Simulation summary

| crystal | symmetry | system | method | result |
|---|---|---|---|---|
| orthorhombic Na₇C₈S₃ | Pmm2 | (001) surface plane | r²SCAN | surface energy 0.16 J/m2 |
| tetragonal Tl₂ZnSnTe₄ | I-42m | - | r²SCAN+rVV10 | density 7.26 g/cm³; energy above competing phases -3 meV/atom; cohesive energy 2.86 eV/atom |
| AlTi₄N₃ MAX phase | - | spin-orbit: if heavy | r²SCAN | resistivity at 300 K of a square wire 8 nm wide in r2SCAN, with any correction for spin-orbit coupling 98.8 μΩ cm |
| rhombohedral BiInSnGeTe₆ | R3 | temperature: 300 | r²SCAN+rVV10 | lattice thermal conductivity along c at 300 K by the Boltzmann equation in r2SCAN 0.73 W/(m K) |
| triclinic Zn₄In₁₅GaO₄N₁₆ | P1 | - | r²SCAN+rVV10 | volume 14.5 Å³/atom |
| monoclinic SmB₃O₆ | C2/c | - | r²SCAN | density 4.67 g/cm³; energy above competing phases 9 meV/atom |
| triclinic CaBi₂O₄ | P-1 | - | r²SCAN | energy of formation -1.85 eV/atom |
| orthorhombic TiW₃B₄ | Pmm2 | - | r²SCAN | shear modulus 225 GPa; Young's modulus 549 GPa |